When O in an interstitial position in TaTiN2 (I41/amd, #141) (most stable site, O next to 2 Ti and 2 Ta and 4 N, O taken from H2O with release of H2) is calculated with r2SCAN+rVV10 on rescaled r2SCAN geometries (remark: not checked against measurements; the real crystal is probably full of vacancies, unlike this ideal one), the solution energy without ZPE correction is 3.18 eV and the zero-point-corrected dissolution energy (zero-point term from r²SCAN) is 3.00 eV.

We ran r2SCAN+rVV10 on r2SCAN geometries on amorphous MgAl2O4 with one added Ni atom (charge state q = +3, electron chemical potential at midgap, average over the cells' most stable sites) (remark: not checked against measurements; a learned potential made the glass; charge or spin leaves the guest in some cells) and found that its dissolution energy relative to bulk Ni is 4.48 eV and its E_sol (ref. free Ni atom) is -0.37 eV.